We ran ωB97X-D3(BJ) on gaseous ZnCl2(NH3)⁻ (doublet, anion of: amminedichlorozinc) and found that its distance between the central Zn atom and a coordinating Cl atom is 2.346 Å, its distance between Zn and N is 2.245 Å, its angle subtended at Zn by two Cl atoms is 113 degrees and its chlorine–zinc–nitrogen angle is 89 degrees.
We ran ωB97X-D3(BJ) on the ZrCl₄ + Zn(C₂H₅)₂ → Zr(C₂H₅)Cl₃ + Zn(C₂H₅)Cl TS (ligand exchange, gas phase) (singlet-state reaction) and found that its length of the forming Zn–Cl bond is 2.43 Å and its Mayer bond index for the forming Zn-Cl bond is 0.43.
When gaseous ZnCl2(SMe2) (name: dichloro(dimethyl sulfide)zinc) is calculated with ωB97X-D3(BJ), the distance between the central Zn atom and a coordinating Cl atom is 2.145 Å, the distance between Zn and S is 2.417 Å, the angle subtended at Zn by two Cl atoms is 146 degrees, the narrowest Cl–Zn–S angle is 106 degrees and the maximum Cl-Zn-S angle is 107 degrees.